Computed values

crystal & space group & system & functional & remark & result \\
\hline
zinc-blende ZnSe & F$\bar{4}$3m & lithium-hydrogen pair (Li$_\text{Zn}$–H$_\text{i}$), defect charge 0, point group C3v & PBEsol at r2SCAN's lattice & the cell may be too small & bond length r(H–Se) at the defect centre (64-site cell, one-point Brillouin-zone sampling) 1.496 angstrom; bond length r(Li–H) at the defect centre (64-site cell, one-point Brillouin-zone sampling) 2.382 angstrom \\
alpha-cristobalite SiO$_{2}$ (101) surface carrying 4.9 × 10¹⁴ single silanols/cm² & - & band of the bend of CH bonded to two C and Hf (mixed with the C-C stretch of CH bonded to two C and Hf; the highest in wavenumber of 6 such; 4 modes per cell) at the reacting site after the step O-H* + HfCp2Cl2 → O-Hf(C5H5)2Cl* + HCl, computational cell 1.6 nm² in area & GGA-PBEsol & not checked against measurements; the product may have lower forms & IR intensity per cell with the field normal to the surface 3.3 km/mol \\
ordered In$_{0.5}$Al$_{0.5}$P & P$\bar{4}$m2 & aluminum-site silicon, dopant-favourable growth limit, (Δμ_Si, Δμ_Al) = (-0.25, -1.38) eV with respect to the elements & r2SCAN with HSE06 band edges & the defect may not keep this charge in a larger cell; not checked against measurements & formation energy (charge -1, Fermi level at VBM) 3.92 eV \\
ZB AlN containing 8.33% lithium and 16.7% silicon (cation basis) & - & cell and ions relaxed to zero stress, single Al$_{36}$Si$_{8}$Li$_{4}$N$_{48}$ SQS cell & GGA-PBEsol & not checked against measurements & cell length a 4.351 angstrom \\
alpha-Al$_{2}$O$_{3}$ & R$\bar{3}$c & interstitial ruthenium, charge +1, spin 1/2, about Ci symmetry, nucleus: O with 4 Al at 1.86 to 2.06 Å and 1 Ru at 2.23 Å, 2.23 Å from the atom with the most spin, mean of 2 alike & DD-PBE0 on HSE06 geometries & - & ¹⁷O hyperfine coupling (A$_{xx}$ + A$_{yy}$ + A$_{zz}$)/3 -100 MHz; axial component of the ¹⁷O hyperfine tensor, (A∥ − A$_{iso}$)/2 -16.4 MHz; Voronoi spin population of the atom 0.101 electrons \\
GaAlAs2 (P-4m2) with Cd on 12.5% of the Al sites (1.4×10²¹ cm⁻³) & - & ordered alloy, periodic array of neutral dopants, at the undoped r2SCAN lattice, no spin-orbit coupling & TASK on r2SCAN geometries & not checked against measurements & doping-induced valence band edge shift (aligned at the host cores) 0.216 eV; unfolded spectral weight of the valence band maximum 86 %; VBM weight on Cd 5.4 %; CBM shift upon doping, with host-core alignment 0.082 eV; spectral weight P$_{Km}$(k) of the conduction band edge state 97 %; projection of the CBM state onto Cd 0.5 % \\
adsorbate-free cubic-phase TaN(100) with structural distortion & - & surface Ta atom (bonded to 5 N, and to Mo of the adsorbate; 0.5 Å below the adsorbate-free surface's top heavy atom) beside the adsorbed product of the step MoO2Cl2 → MoO2Cl* + Cl*, adsorbate coverage of 0.65 per nm² & RPBE ΔSCF on r2SCAN+rVV10 geometries & its lab check passed, but had no case like this; the thin slab distorts; the surface is metastable, as it has a lower form; the program warned about the relaxation's electronic state; the slab is probably too thin, so it may be 0.4 eV off; its calibration, in a metal, may not carry over; the product may have lower forms & Ta 4f7/2 core-level binding energy (CLBE, Fermi-level reference, aligned to one measured peak) 23.36 eV \\
ordered In$_{0.25}$Al$_{0.75}$As & P$\bar{4}$3m & interstitial phosphorus, ordered alloy & HSE06 & a lower state may be missing; this method missed its lab check & highest stable charge q 1 e; minimum stable charge state -1 e \\